1. Ba3GeO (space group I4/mcm): HSE06 ΔE_f -1.4 eV per atom
2. chalcopyrite silver aluminium selenide: PBEsol lattice constant a 5.908 Å, lattice parameter c 11.04 Å, D_calc 5.049 g/cm3, nearest-neighbor distance averaged over all atoms 2.455 Å, mean Ag–neighbor distance (4 nearest neighbors) 2.611 Å [measured: a = 5.96, c = 10.76 Å (chalcopyrite, 298 K), density 5.07 g/cm³ (chalcopyrite, X-ray)]
3. Sr2HgGe(110) slab (space group Fm-3m), d_slab = 8.2 Å: HSEsol+SOC work function Φ 3.1 eV
4. WTiMo2S8 (space group Pmm2), Sc substitutional on Mo (Sc_Mo) (site 2 of 2), substitution level 1/4: r2SCAN+D3(BJ) electronic density of states near the Fermi level (within about 0.4 eV) 0.250 states/eV per atom
5. Ba2CaSeO6 (space group Fm-3m), (110) surface, 5.8 Å film: HISS+SOC IP 6.2 eV
6. Bi2SO6(001) slab (space group C2/c), d_slab = 7.8 Å: HISS computed minimum direct band gap 5.374 eV
7. ZrMoGe(001) slab (space group Pnma), d_slab = 16.6 Å: PBEsol work function Φ 4.2 eV
8. Y2CuNi3Ge4 (space group P-4m2): HISS electronic density of states near the Fermi level (within about 0.4 eV) 0.296 states/eV per atom
9. WMo10(100) slab (space group C2/m), d_slab = 4.8 Å: EAM (force field) surface energy γ 2.3 J m-2
10. Lu2ScAlO6 (space group C2/m), neutral Lu antisite on the Al site (Lu_Al), 40-atom simulation cell: r2SCAN average outward movement of the atoms coordinating the defect site 0.186 Å, max. displacement of host atoms 0.265 Å
11. Fe3Al2(010) slab (space group Fdd2), d_slab = 9.2 Å: PBEsol+DMFT largest local d moment surviving at long times in the paramagnet 2.182 μB, largest equal-time local magnetic moment of any d shell 2.512 μB
12. Nb4Mn5Al(110) slab (space group P4/mmm), d_slab = 4.3 Å: HSE06 computed E_gap 0.0 eV